Crystal	Theory	Remark	Upper-limit estimate of log10(k∞ / s⁻¹) at T = 200 °C	Upper-limit estimate of log10(k∞ / s⁻¹) at T = 300 °C	Upper-limit estimate of log10(k∞ / s⁻¹) at T = 400 °C
gas-phase reaction Y(OMe)3 → Y(OMe)2 + OMe	a collision-limit estimate on r2SCAN-D4//PBE0-D3(BJ)	not checked against measurements	-29.5	-21.1	-15.3